{"formula": "triclinic Hf3ZrO8", "sg": "P1, triclinic", "case": "+1.5% (001) biaxial strain", "xc": "MACE-MPA-0 (machine-learned potential)", "energy relative to the unstrained cell [meV/atom]": 7.241, "mean in-plane stress, positive in tension [GPa]": 6.675}
{"formula": "trigonal HfZrSe4", "sg": "P-3m1, trigonal", "case": "under +3.6% shear between [1-100] and [11-20]", "xc": "PET-OMAD-S+D3(BJ) (machine-learned potential)", "remark": "without LO-TO splitting", "top optical phonon [cm⁻¹]": 271}